Calculated properties

With G0W0+BSE, we obtain for CaO6V2 [C2/m] an exciton binding energy (lowest direct state) of 1.875 eV, a lowest optically allowed excitonic transition energy of 3.271 eV and a real part of the complex refractive index at 589 nm with excitonic effects of 1.991. With HSE06 hybrid DFT, we obtain for FeNbV [Imma] a bulk modulus B of 238 GPa.